Simulation summary

According to HSE06@PBE, GaAlN2 in P3m1 has a theoretical band gap of 4.1 eV.
At the LDA level, a neutral silicon vacancy in low cristobalite (SiO2) (24-atom cell, Si-rich) (remark: doubtful) shows a formation energy of 16.5 eV.